With r2SCAN+rVV10, we obtain for (Y, W) co-doped monoclinic ZrO2 (P21/c) with 12.5% Y and 6.25% W on the cation sites (stress-free, Zr26Y4W2O64 SQS supercell, one configuration) an effective coordination number of oxygen of 3.3 and an average length of bonds to O of 2.134 angstrom. Calculations on tetragonal P42/nmc Hf0.5Zr0.5O2 with Mg substituting 6.25% of the cation sites and charge-compensating vacancies on 3.12% of the O sites (epitaxially strained to the (111) plane of the polar phase at +2% biaxial strain, in its own lowest-energy orientation, single Hf15Zr15Mg2O62 SQS) with r2SCAN+rVV10 (remark: the tetragonal cell is distorted, and is tetragonal only on average) yield an effective coordination number of oxygen of 3.4 and an average length of bonds to O of 2.145 angstrom. Calculations on t-phase HfO2 (space group P42/nmc) with 6.25 cation% Al and 6.25 cation% Nb (epitaxially strained to the (001) plane of the polar phase at 0% biaxial strain, in its own lowest-energy orientation, single Hf28Al2Nb2O64 SQS) with r2SCAN+rVV10 (remark: the tetragonal cell is distorted, and is tetragonal only on average) yield an effective coordination number of oxygen of 3.0 and an average length of bonds to O of 2.082 angstrom. Calculations on vacancy-compensated La-doped Hf0.5Zr0.5O2 (monoclinic, P21/c) with 6.25% La on cation sites and 1.56% vacancies on O sites (epitaxially strained to the (111) plane of the polar phase at +1% biaxial strain, in its own lowest-energy orientation, single Hf15Zr15La2O63 SQS) with r2SCAN+rVV10 yield an effective coordination number of oxygen of 3.3 and an average length of bonds to O of 2.129 angstrom. With r2SCAN+rVV10, we obtain for w-Zn0.67Mg0.33O:Sr with Sr at 8.33% of cation sites (stress-free, Zn28Mg16Sr4O48 SQS supercell, one configuration) an effective coordination number of oxygen of 3.8 and an average length of bonds to O of 1.984 angstrom. Calculations on zincblende Ga0.75Sc0.25N doped with O on 6.25% of anion sites and compensated by vacancies on 2.08% of cation sites (stress-free, Ga35Sc12N45O3 SQS supercell, one configuration) with r2SCAN+rVV10 yield an effective coordination number of oxygen of 3.0 and an average length of bonds to O of 1.942 angstrom. With r2SCAN+rVV10, we obtain for tetragonal (P42/nmc) ZrO2 co-doped with La on 6.25% and Gd on 6.25% of the cation sites, with compensating vacancies on 3.12% of the O sites (stress-free, Zr28La2Gd2O62 SQS supercell, one configuration) an effective coordination number of oxygen of 3.4 and an average length of bonds to O of 2.175 angstrom. With r2SCAN+rVV10, we obtain for vacancy-compensated Ca-doped Pca2₁ Hf0.5Zr0.5O2, Ca on 3.12% of cation sites and vacancies on 1.56% of O sites (epitaxially strained to the (001) plane of the polar phase at +2% biaxial strain, in its own lowest-energy orientation, single Zr16Hf15CaO63 SQS) an effective coordination number of oxygen of 3.3 and an average length of bonds to O of 2.145 angstrom. Calculations on antipolar orthorhombic (Pbca) Hf0.5Zr0.5O2 doped with 6.25 cat.% Y, charge-compensated by oxygen vacancies on 1.56% of the O sites (epitaxially strained to the (111) plane of the polar phase at +2% biaxial strain, in its own lowest-energy orientation, single Hf15Zr15Y2O63 SQS) with r2SCAN+rVV10 yield an effective coordination number of oxygen of 3.4 and an average length of bonds to O of 2.155 angstrom. With r2SCAN+rVV10, we obtain for tetragonal P42/nmc Hf0.5Zr0.5O2 with Al substituting 6.25% of the cation sites and charge-compensating vacancies on 1.56% of the O sites (epitaxially strained to the (001) plane of the polar phase at +1% biaxial strain, in its own lowest-energy orientation, single Hf15Zr15Al2O63 SQS) (remark: the tetragonal cell is distorted, and is tetragonal only on average) an effective coordination number of oxygen of 3.1 and an average length of bonds to O of 2.102 angstrom. Calculations on vacancy-compensated Zn-doped Pca2₁ Hf0.5Zr0.5O2, Zn on 3.12% of cation sites and vacancies on 1.56% of O sites ((001)-oriented film at +2% biaxial strain, single Zr16Hf15ZnO63 special quasirandom structure) with r2SCAN+rVV10 yield an effective coordination number of oxygen of 3.3 and an average length of bonds to O of 2.144 angstrom. With r2SCAN+rVV10, we obtain for (Al, W) co-doped monoclinic ZrO2 (P21/c) with 6.25% Al and 3.12% W on the cation sites (stress-free, Zr29Al2WO64 SQS supercell, one configuration) an effective coordination number of oxygen of 3.3 and an average length of bonds to O of 2.113 angstrom. With r2SCAN+rVV10, we obtain for vacancy-compensated Ni-doped Pca2₁ Hf0.5Zr0.5O2, Ni on 6.25% of cation sites and vacancies on 3.12% of O sites (stress-free, Hf15Zr15Ni2O62 SQS supercell, one configuration) an effective coordination number of oxygen of 3.4 and an average length of bonds to O of 2.126 angstrom. Calculations on monoclinic (P21/c) Hf0.5Zr0.5O2 with Ga on 6.25% of the cation sites and compensating vacancies on 1.56% of the O sites (clamped to the polar phase's (111) plane at -2% biaxial strain, in its own lowest orientation, one quasi-random Hf15Zr15Ga2O63 cell) with r2SCAN+rVV10 (remark: the monoclinic phase is strongly distorted) yield an effective coordination number of oxygen of 3.2 and an average length of bonds to O of 2.105 angstrom. With r2SCAN+rVV10, we obtain for Si-substituted Hf0.5Zr0.5O2 with the tetragonal P42/nmc structure and an Si cation fraction of 6.25% (epitaxially strained to the (001) plane of the polar phase at +2% biaxial strain, in its own lowest-energy orientation, single Hf15Zr15Si2O64 SQS) (remark: the tetragonal cell is distorted, and is tetragonal only on average) an effective coordination number of oxygen of 2.9 and an average length of bonds to O of 2.072 angstrom. With r2SCAN+rVV10, we obtain for antipolar orthorhombic ZrO2 (Pbca) with 12.5 cat.% Gd, 6.25 cat.% Ti and charge-compensating oxygen vacancies (3.12% of O sites) (stress-free, Zr26Gd4Ti2O62 SQS supercell, one configuration) an effective coordination number of oxygen of 3.3 and an average length of bonds to O of 2.133 angstrom. With r2SCAN+rVV10, we obtain for vacancy-compensated Sc-doped Pca2₁ Hf0.5Zr0.5O2, Sc on 6.25% of cation sites and vacancies on 1.56% of O sites (epitaxially strained to the (001) plane of the polar phase at -2% biaxial strain, in its own lowest-energy orientation, single Hf15Zr15Sc2O63 SQS) an effective coordination number of oxygen of 3.4 and an average length of bonds to O of 2.132 angstrom. With r2SCAN+rVV10, we obtain for monoclinic (P21/c) HfO2 with Gd on 3.12% of the cation sites and Nb on 3.12% of the cation sites (stress-free, one quasi-random Hf30GdNbO64 cell) an effective coordination number of oxygen of 3.4 and an average length of bonds to O of 2.127 angstrom. Calculations on tetragonal (P42/nmc) ZrO2 co-doped with Y on 12.5% and Ce on 6.25% of the cation sites, with compensating vacancies on 3.12% of the O sites (stress-free, Zr26Y4Ce2O62 SQS supercell, one configuration) with r2SCAN+rVV10 yield an effective coordination number of oxygen of 3.5 and an average length of bonds to O of 2.181 angstrom. With r2SCAN+rVV10, we obtain for vacancy-compensated Ba-doped Pca2₁ Hf0.5Zr0.5O2, Ba on 6.25% of cation sites and vacancies on 3.12% of O sites ((001)-oriented film at -2% biaxial strain, single Hf15Zr15Ba2O62 special quasirandom structure) an effective coordination number of oxygen of 3.2 and an average length of bonds to O of 2.119 angstrom. Calculations on Ce-doped antipolar orthorhombic Pbca Hf0.5Zr0.5O2 with 6.25% of the cation sites occupied by Ce (epitaxially strained to the (001) plane of the polar phase at +2% biaxial strain, in its own lowest-energy orientation, single Hf15Zr15Ce2O64 SQS) with r2SCAN+rVV10 yield an effective coordination number of oxygen of 3.4 and an average length of bonds to O of 2.161 angstrom. With r2SCAN+rVV10, we obtain for monoclinic (P21/c) ZrO2 with La on 6.25% and Ga on 6.25% of cation sites and compensating vacancies on 3.12% of O sites (stress-free, Zr28La2Ga2O62 SQS supercell, one configuration) an effective coordination number of oxygen of 3.3 and an average length of bonds to O of 2.133 angstrom. Calculations on Ti-doped polar orthorhombic Hf0.5Zr0.5O2 (Pca2₁) with Ti on 6.25% of cation sites (epitaxially strained to the (001) plane of the polar phase at -2% biaxial strain, in its own lowest-energy orientation, single Hf15Zr15Ti2O64 SQS) with r2SCAN+rVV10 yield an effective coordination number of oxygen of 3.4 and an average length of bonds to O of 2.124 angstrom. With r2SCAN+rVV10, we obtain for (Al,Nb)-codoped HfO2 in the non-polar Pbcn phase, with Al on 12.5% and Nb on 12.5% of cation sites (stress-free, Hf24Al4Nb4O64 SQS supercell, one configuration) an effective coordination number of oxygen of 2.8 and an average length of bonds to O of 2.040 angstrom. Calculations on antipolar orthorhombic (Pbca) HfO2 co-doped with 3.12 cat.% In and 3.12 cat.% Ta (stress-free, Hf30InTaO64 SQS supercell, one configuration) with r2SCAN+rVV10 yield an effective coordination number of oxygen of 3.4 and an average length of bonds to O of 2.130 angstrom. Calculations on vacancy-compensated Ga-doped Hf0.5Zr0.5O2 (monoclinic, P21/c) with 12.5% Ga on cation sites and 3.12% vacancies on O sites (epitaxially strained to the (001) plane of the polar phase at 0% biaxial strain, in its own lowest-energy orientation, single Hf14Zr14Ga4O62 SQS) with r2SCAN+rVV10 yield an effective coordination number of oxygen of 3.3 and an average length of bonds to O of 2.104 angstrom. Calculations on (Y, Ta) co-doped monoclinic HfO2 (P21/c) with 6.25% Y and 6.25% Ta on the cation sites (epitaxially strained to the (001) plane of the polar phase at -2% biaxial strain, in its own lowest-energy orientation, single Hf28Y2Ta2O64 SQS) with r2SCAN+rVV10 yield an effective coordination number of oxygen of 3.4 and an average length of bonds to O of 2.107 angstrom. Calculations on antipolar orthorhombic (Pbca) ZrO2 with La on 3.12% of the cation sites, Y on 3.12% of the cation sites and compensating vacancies on 1.56% of the O sites (stress-free, one quasi-random Zr30LaYO63 cell) with r2SCAN+rVV10 yield an effective coordination number of oxygen of 3.4 and an average length of bonds to O of 2.151 angstrom. With r2SCAN+rVV10, we obtain for antipolar orthorhombic HfO2 (Pbca) with 6.25 cat.% La, 6.25 cat.% Sc and charge-compensating oxygen vacancies (3.12% of O sites) (stress-free, Hf28La2Sc2O62 SQS supercell, one configuration) an effective coordination number of oxygen of 3.3 and an average length of bonds to O of 2.132 angstrom. With r2SCAN+rVV10, we obtain for antipolar orthorhombic (Pbca) HfO2 with Gd on 12.5% of the cation sites and Ta on 12.5% of the cation sites (stress-free, one quasi-random Hf24Gd4Ta4O64 cell) an effective coordination number of oxygen of 3.3 and an average length of bonds to O of 2.131 angstrom. With r2SCAN+rVV10, we obtain for zincblende GaN with 2.08% of the cations replaced by Be and 2.08% of the anions by O (stress-free, Ga47BeN47O SQS supercell, one configuration) an effective coordination number of oxygen of 3.7 and an average length of bonds to O of 1.984 angstrom. Calculations on monoclinic (P21/c) Hf0.5Zr0.5O2 with Gd on 3.12% of the cation sites and F on 1.56% of the anion sites (stress-free, one quasi-random Zr16Hf15GdO63F cell) with r2SCAN+rVV10 yield an effective coordination number of oxygen of 3.4, an average length of bonds to O of 2.138 angstrom, an effective coordination number of fluorine of 2.8 and an average length of bonds to F of 2.195 angstrom.